[r2SCAN+rVV10] otherwise clean GaN(10-10), with one Mg atom in the nearest like top site that isn't bonded to the site, reaction H* + H* → H2(g) (recombinative desorption) at two bonded surface atoms (Ga-H and N-H), 1.32 nm² cell: Bader charge of the reacting Ga atom at the transition state = 1.63 e, Bader charge of the reacting N atom at the transition state = -1.61 e
[r2SCAN+rVV10] bare In0.5Ga0.5As(110), etch step *AsH2 + *AsH → *As + AsH3(g) (AsH3 forming from AsH2 and a neighbouring AsH; once the site has reacted with 3 HBr), 1.46 nm² cell (remark: the alloy is an ordered stand-in; charges from the smooth valence density): Bader charge of the reacting Ga atom at the transition state = 0.73 e, Bader charge of the reacting In atom at the transition state = 0.99 e, Bader charge of the reacting H atom at the transition state = -0.06 e
[r2SCAN+rVV10] GaN (10-10) surface, otherwise clean, reaction CH3* + H* → CH4(g) (recombinative desorption) at two top atoms that face each other across a trough (Ga-CH3 and N-H), A = 1.32 nm² per surface cell: Bader charge of the reacting Ga atom at the transition state = 1.63 e, Bader charge of the reacting N atom at the transition state = -1.57 e, Bader charge of the reacting H atom at the transition state = 0.38 e, Bader charge of the reacting C atom at the transition state = -0.48 e
[r2SCAN+rVV10] bare (110) surface of GaSb, etch step *SbH + HF(g) → F (on 1 Ga) + *SbH-H (HF splitting its H-F bond; once the site has reacted with 1 HF), simulation cell of 1.58 nm² (remark: charges from the smooth valence density): Bader charge of the reacting Ga atom at the transition state = 0.30 e, Bader charge of the reacting Sb atom at the transition state = 0.20 e, Bader charge of the reacting F atom at the transition state = -0.74 e, Bader charge of the reacting H atom at the transition state = 0.15 e